crystal, case, functional, remark, result
oxygen vacancy near the HfO2/Si(001) interface, "interface 2 between the lower (001) face of Si and amorphous HfO2, 4.2 Å into the HfO2, 3 Hf nearest neighbours", HSE06, one site in one model, net magnetic moment (spin only) in charge state 0 0.00 μB; shortest Hf-Hf distance across the vacancy in charge state 0 3.31 Å
a C dangling bond (backed by three Si) near the interface of Al2O3 on 4H-SiC(0001), "1.0 Å into the 4H-SiC from interface 2, the C face, (000-1), of 4H-SiC against Al2O3", HSE06, one site in one model, "net magnetic moment (spin only) in charge state -1 0.00 μB; nearest-neighbour distance of the C atom (C–Si), q = -1 1.801 Å; intrinsic atomic orbital charge, C atom, q = -1 -1.16 e"
N vacancy with added 2 F near the interface of Al2O3 on GaN(0001), 1.5 Å into the GaN from its (0001) gallium-face interface with Al2O3 (interface 1), HSE06, one site in one model, net magnetic moment (spin only) in charge state +1 0.00 μB
one H atom on free-standing monolayer 1H-WS2 with one S vacancy in the upper face, where it lands from below, RPBE-D3(0) on r2SCAN+rVV10 geometries, -, M_tot (spin) 1 μB
P-for-S substitution in a freestanding 2H-phase MoS2 monolayer, -, HSE06, "such sites, shapes and spins missed their lab check", "total spin magnetization for charge state -1 0.0 μB; shortest P–Mo bond length, charge state -1 2.43 Å; net Bader charge of P in the -1 charge state -0.44 e"
Al_Ga with added H near the a-HfO2/a-InGa3Zn2O8 interface, distance from interface 1 into the amorphous InGa3Zn2O8: 1.1 Å, HSE06, one site in one model, net magnetic moment (spin only) in charge state -1 0.00 μB
an O vacancy with added N near the interface of amorphous SiO2 on amorphous InGaZnO4, 0.8 Å into the amorphous InGaZnO4 from interface 1, HSE06, one site in one model, "net magnetic moment (spin only) in charge state +2 1 μB; nearest-neighbour distance of the N atom (N–O), q = +2 1.302 Å; intrinsic atomic orbital charge, N atom, q = +2 -0.27 e; maximum on-site spin moment from Hirshfeld partitioning, on N, charge state +2 0.57 μB"
Ir_Pt in free-standing monolayer 1T-PtS2, -, HSE06, "such sites, shapes and spins missed their lab check", "total spin magnetization for charge state -1 0.0 μB; shortest Ir–S bond length, charge state -1 2.37 Å; net Bader charge of Ir in the -1 charge state 0.61 e"
Si dangling bond (backed by two Si and one O) with added F near the interface of HfO2/SiO2 on Si(001), "interface 4 (lower Si(001) face in contact with SiO2), 0.5 Å into the Si", HSE06, one site in one model, "net magnetic moment (spin only) in charge state 0 0.00 μB; nearest-neighbour distance of the F atom (F–Si), q = 0 1.597 Å; intrinsic atomic orbital charge, F atom, q = 0 -0.54 e"
K_i in Si-rich a-SiN:H with 13 at.% H, "charge q = +1, average of all cells", r2SCAN, the glass is a bond-switching model, total spin moment at the initial state (IS) of the hop 0 μB; shortest interatomic distance to K in the initial state of migration 2.44 Å; strain energy of the glass in the initial state of migration 0.28 eV
"missing O atom with 2 H atoms added, near the boundary of amorphous HfO2 on amorphous InGaZn4O7", distance from interface 1 into the amorphous InGaZn4O7: 0.6 Å, HSE06, one site in one model; the passivant doesn't stay bonded at the defect, net magnetic moment (spin only) in charge state +4 0.00 μB
C-for-Se substitution in a freestanding 2H-phase WSe2 monolayer, -, HSE06, "such sites, shapes and spins missed their lab check", "total spin magnetization for charge state -2 0.0 μB; shortest C–W bond length, charge state -2 2.01 Å; net Bader charge of C in the -2 charge state -1.22 e"
titanium substituting for hafnium near the interface of amorphous HfO2 on amorphous SiO2, "at a depth of 0.4 Å in amorphous HfO2 from interface 2, 7-fold coordinated by O", HSE06, one site in one model, "net magnetic moment (spin only) in charge state -4 2 μB; nearest-neighbour distance of the Ti atom (Ti–O), q = -4 2.136 Å; intrinsic atomic orbital charge, Ti atom, q = -4 0.99 e; maximum on-site spin moment from Hirshfeld partitioning, on Ti, charge state -4 1.63 μB"
S vacancy with added 2 F near the interface of amorphous SiO2 on monolayer MoS2, "interface 1, 1.5 Å deep in the monolayer MoS2", HSE06+D3(BJ), one site in one model; the defect moves or rebonds away from this site, "net magnetic moment (spin only) in charge state -1 1 μB; maximum on-site spin moment from Hirshfeld partitioning, on Mo, charge state -1 0.79 μB"
oxygen vacancy near the Al2O3/Al0.25Ga0.75N(0001) interface, "Al2O3/Al0.25Ga0.75N interface #2 (N-polar, (000-1)), 2.9 Å on the amorphous Al2O3 side, bonded to 3 Al", HSE06, one site in one model, net magnetic moment (spin only) in charge state +2 0.00 μB; shortest Al-Al distance across the vacancy in charge state +2 3.35 Å
oxygen vacancy complexed with nitrogen in the vicinity of the interface of amorphous Al2O3 with bixbyite-type In2O3(001), distance from interface 1 into the amorphous Al2O3: 1.9 Å, HSE06, one site in one model, "net magnetic moment (spin only) in charge state -1 0.00 μB; nearest-neighbour distance of the N atom (N–Al), q = -1 1.777 Å; intrinsic atomic orbital charge, N atom, q = -1 -1.17 e"
B on Te's site in free-standing monolayer 2H-MoTe2, -, HSE06, "such sites, shapes and spins missed their lab check", "total spin magnetization for charge state -1 0.0 μB; shortest B–Mo bond length, charge state -1 2.15 Å; net Bader charge of B in the -1 charge state -0.42 e"
one oxygen atom on free-standing single-layer hexagonal BN containing a single boron vacancy, where it comes down on the surface, rev-vdW-DF2 on r2SCAN+rVV10 geometries, -, M_tot (spin) 1 μB
interstitial H in the Si4O5N2/Si(001) interface region, "2.4 Å from interface 1 into the Si, q = +1: bonded to 2 Si, q = -1: bonded to 1 Si", HSE06, one site in one model; its depth differs with its charge, "net magnetic moment (spin only) in charge state -1 0.00 μB; nearest-neighbour distance of the H atom (H–Si), q = -1 1.489 Å; intrinsic atomic orbital charge, H atom, q = -1 -0.10 e"
unsupported defect-free hexagonal BL SiO2 carrying a single sulfur atom, where it comes down on the surface, r2SCAN+rVV10, -, M_tot (spin) 2 μB
a Si vacancy with added H near the interface of SiO2 on Si(001) (model 3), 3.4 Å into the Si from interface 1, HSE06, one site in one model, "net magnetic moment (spin only) in charge state +1 0.00 μB; nearest-neighbour distance of the H atom (H–Si), q = +1 1.492 Å; intrinsic atomic orbital charge, H atom, q = +1 -0.10 e"
interstitial oxygen near the interface between amorphous Al2O3 and the underlying amorphous InGa3Zn2O8, "d = 2.9 Å from interface 2 into a-Al2O3, bonding: 2 O (q = +2), 3 Al (q = -2)", HSE06, one site in one model, "net magnetic moment (spin only) in charge state -1 1 μB; nearest-neighbour distance of the O atom (O–Al), q = -1 1.916 Å; intrinsic atomic orbital charge, O atom, q = -1 -0.57 e; maximum on-site spin moment from Hirshfeld partitioning, on O, charge state -1 0.64 μB"
S adatom on a freestanding TiS3 monolayer, -, HSE06, "such sites, shapes and spins missed their lab check", total spin magnetization for charge state +1 1 μB; total spin magnetization for charge state 0 0.0 μB
Ni-for-Mo substitution in a freestanding 2H-phase MoSe2 monolayer, -, HSE06, "may be a broken-symmetry spin state; such sites, shapes and spins missed their lab check", total spin magnetization for charge state -2 0.0 μB
H interstitial near the nitrided SiO2/4H-SiC interface on the polar (0001) and (000-1) faces, "2.1 Å into the 4H-SiC from interface 2, the C face, (000-1), of 4H-SiC against nitrided SiO2, bonded to 1 C at charge +1, bonded to 1 C at charge -1", HSE06, one site in one model, "net magnetic moment (spin only) in charge state 0 1 μB; nearest-neighbour distance of the H atom (H–C), q = 0 1.106 Å; intrinsic atomic orbital charge, H atom, q = 0 0.19 e; maximum on-site spin moment from Hirshfeld partitioning, on C, charge state 0 0.53 μB"
interstitial hydrogen near the interface between amorphous Al2O3 and the underlying amorphous InGaZnO4, "d = 2.1 Å from interface 1 into a-InGaZnO4, bonding: 1 O (q = +1), 1 Zn (q = -1)", HSE06, one site in one model, "net magnetic moment (spin only) in charge state +1 0.00 μB; nearest-neighbour distance of the H atom (H–O), q = +1 0.968 Å; intrinsic atomic orbital charge, H atom, q = +1 0.38 e"
single Ni adatom on a freestanding 1T-HfS2 monolayer, -, HSE06, "such sites, shapes and spins missed their lab check", "total spin magnetization for charge state -1 1 μB; shortest Ni–S bond length, charge state -1 2.17 Å; z(Ni) − z(outer atomic plane), charge state q = -1 0.32 Å; net Bader charge of Ni in the -1 charge state 0.12 e"
O on an inner site of N in free-standing monolayer WSi2N4, -, HSE06, "such sites, shapes and spins missed their lab check", "total spin magnetization for charge state +1 0.0 μB; shortest O–Si bond length, charge state +1 1.75 Å; net Bader charge of O in the +1 charge state -1.43 e; total spin magnetization for charge state 0 1 μB; shortest O–W bond length, charge state 0 2.04 Å; net Bader charge of O in the 0 charge state -1.17 e"
one selenium atom on free-standing single-layer hexagonal BN containing a single boron vacancy, at the top of the permeation barrier, RPBE-D3(0) on r2SCAN+rVV10 geometries, -, M_tot (spin) 1 μB
P_Sn in free-standing monolayer 1T-SnS2, -, HSE06, "such sites, shapes and spins missed their lab check", "total spin magnetization for charge state 0 1 μB; shortest P–S bond length, charge state 0 2.38 Å; net Bader charge of P in the 0 charge state 0.93 e; total spin magnetization for charge state -1 0.0 μB; shortest P–S bond length, charge state -1 2.23 Å; net Bader charge of P in the -1 charge state 0.88 e"
interstitial H near the interface of amorphous HfO2 on amorphous In2O3, "3.0 Å into the amorphous HfO2 from interface 2, bonded to 1 O at charge +1, bonded to 3 Hf at charge -1", HSE06, one site in one model, "net magnetic moment (spin only) in charge state -1 0.00 μB; nearest-neighbour distance of the H atom (H–Hf), q = -1 2.109 Å; intrinsic atomic orbital charge, H atom, q = -1 -0.33 e"
near-interface oxygen vacancy in a-ZrO2/a-Al2O3, "mixed Al/Zr coordination (1 Al, 3 Zr), 0.6 Å inside a-ZrO2 from interface 2", HSE06, one site in one model, "net magnetic moment (spin only) in charge state +1 1 μB; shortest Zr-Zr distance across the vacancy in charge state +1 3.16 Å; maximum on-site spin moment from Hirshfeld partitioning, on Zr, charge state +1 0.38 μB"